Calculated properties

Within GGA-PBE, the (10-10) face of HfZr2N3 (P-3m1) (film 8.4 angstroms in thickness) is found to have an average nearest-neighbor distance ⟨dNN⟩ of 2.157 Å, a slab thickness between the outermost nuclei of 7.086 Å and a shortest interatomic distance of 2.034 Å.
A neutral selenium-on-molybdenum antisite defect in NbMoSe2S2 (P3m1) (24 atoms per supercell) was studied in SCAN, where its density of states within about 0.4 eV of the Fermi energy equals 0.499 states/eV per atom.
Within PW91, Fe5CoRhPd3 (P4mm) is found to have a density of states within about 0.4 eV of the Fermi energy of 0.911 states/eV per atom, a spin polarization near EF of -51.68 % and a maximum atom-resolved spin moment of 3.102 Bohr magnetons.
A chlorine atom occupying an oxygen lattice site in Cd2ZrO4 (I41/amd) (1/16 substitution) was studied in revTPSS (remark: doubtful: it includes the strain energy of another functional's geometry), where its substitutional energy equals 2.34 eV.
Within GGA-PBEsol, the (11-20) face of MgZrO3 (magnesium zirconate) (R3c) (film 8.0 angstroms in thickness) is found to have a calculated lowest direct band-gap energy E_dir of 3.743 eV.
Within GGA-PBE, Hf3TiC4 (Cmmm) is found to have an a of 6.471 Å, a cell length b of 9.152 Å and a c-axis length of 3.242 Å.
A sulfur atom occupying a nitrogen lattice site (next to 6 Al) in ScAl3N4 (Pm-3m) (1/16 substitution) was studied in GGA-PBE, where its a equals 4.285 Å, its mean dopant–neighbour distance over the 6 closest atoms equals 2.332 Å and its ΔV_atom/V_atom equals 4.800 %.
Within r²SCAN, a neutral sulfur-on-rhenium antisite defect in TaReS2Te2 (Imm2) (24 atoms per supercell) is found to have an avg. 1NN radial relaxation around the defect (+ outward, − inward) of -0.090 Å and a largest displacement of a host atom of 0.293 Å.
Within HSE03, the (11-20) face of Ga5PAs2Sb2 (R3m) (film 8.2 angstroms in thickness) is found to have a calculated VBM–CBM gap of 1.33 eV.
Within HSE, a (100) film of KMgBi (about 7 Å thick (on the ordered crystal's own axes), with In for the outermost K) is found to have an electron affinity χ of 4.22 eV.
Within r²SCAN, Na4MgTe2Cl2 (I4/mmm) is found to have a Debye temperature (elastic) of 248.3 K.
A neutral nitrogen vacancy defect (site 1 of 3) in Ga5AlN5P (R3) (24 atoms per supercell) was studied in DFT-LDA (remark: doubtful), where its net spin magnetisation per cell equals 0.000 Bohr magnetons and its maximum atom-resolved spin moment equals 0.000 Bohr magnetons.
Within HSE06@PBE, a 2D sheet of SnO (stannous oxide) (Pmn21) (N = 2 layers) is found to have an electron affinity χ of 2.92 eV. Experiment gives SnO (P4/nmm) an electron affinity of 3.8 eV (printed film about 4 nm thick, UPS).
Within LDA+U, HfTiTe4 (P-3m1) is found to have a density of states within about 0.4 eV of the Fermi energy of 0.355 states/eV per atom.
Within PET-MAD-S 1.6 (machine-learned potential), ZrSnTe4 (P2/m) (remark: doubtful: it includes the strain energy of another functional's geometry) is found to have a formation energy of -0.56 eV atom⁻¹.
Within MEAM (force field), a neutral Ag interstitial in 4H-Ag (P63/mmc) (36-atom cell, from the pure elements) is found to have an energy of formation of 3.70 eV.
Al2AsBi (P3m1) was studied in AM05 (remark: doubtful: it includes the strain energy of another functional's geometry), where its formation energy equals -0.07 eV atom⁻¹.
Nitrogen on a lattice site in C (carbon) (Fd-3m) (1/54 substitution) was studied in GGA-PBE, where its substitutional energy equals 4.54 eV.
The (001) surface of rock-salt ScN (Fm-3m) (6.8 Å film) was studied in GGA-PBEsol (remark: doubtful: it includes the strain energy of another functional's geometry), where its γ_surf equals 1.38 J/m2.
The (010) face of M'-yttrium tantalate (P2/c) (film 11.1 angstroms in thickness) was studied in r²SCAN+D3(BJ), where its IP equals 7.89 eV.
SnGeSb4Te8 (Cm) was studied in MACE-MPA-0+D3(BJ) (machine-learned potential) (remark: without LO-TO splitting), where its highest phonon wavenumber at q = 0 (without LO–TO splitting) equals 170 cm^-1.
Within GGA-PBEsol, the (001) face of monoclinic gallia (film 11.3 angstroms in thickness) is found to have an average nearest-neighbor distance ⟨dNN⟩ of 1.850 Å, a slab thickness between the outermost nuclei of 10.39 Å and a shortest interatomic distance of 1.795 Å.
Within WC, a fluorine atom occupying a nitrogen lattice site (next to 6 Mo) in VMo3N4 (P-3m1) (6.25% F-doped, under -1% (0001) epitaxial strain) is found to have a density of states within about 0.4 eV of the Fermi energy of 0.454 states/eV per atom.
Within GGA-PBEsol, a magnesium atom occupying a gallium lattice site in GaBP2 (P3m1) (1/9 substitution) is found to have an a of 3.467 Å, a c-axis length of 5.984 Å, a mean dopant–neighbour distance over the 4 closest atoms of 2.362 Å and a ΔV_atom/V_atom of 0.095 %.